Task: estimate the transition-state theory on HSE06-D3(BJ)//r2SCAN+rVV10 (no better than guessing on published processes) result for the initial uptake of bis(ethylcyclopentadienyl)ruthenium after the inhibitor aniline (100 Pa; a layer with a one-molecule gap in each cell wherever it stays) on wurtzite CoO(0001) with 5.7 bridging OH per nm² (a model of cobalt's native oxide) versus methylated amorphous SiO2 (a model of SiOCH), with 2.8 Si-CH3 and 1.4 OH per nm² (precursor at 10 Pa) (remark: r2SCAN+rVV10 missed its lab check on sticking probabilities; first steps on ideal surfaces, not a film's selectivity; one patch of a glass that a learned potential made; the slab may have a lower form; this approach missed its lab check on selectivity; uptake on SiOCH is rough; uptake on oxidised Co is rough).
Answer: log₁₀(r(oxidised Co)/r(SiOCH)), T = 250 °C 0.2 and log₁₀(r(oxidised Co)/r(SiOCH)), T = 350 °C 0.0